Computed values

The (Ge_C–O_C) defect complex in diamond (C) (charge -1, spin 1/2, about C1 symmetry, nucleus: C with 3 C at 1.48 to 1.49 Å, with the most spin) was studied in r2SCAN on HSE06 geometries (remark: in a test radical the isotropic part was over 25% off the all-electron value), where its isotropic ¹³C hyperfine coupling a equals 206 MHz and its axial ¹³C hyperfine coupling b (A∥ = a + 2b) equals 75.9 MHz.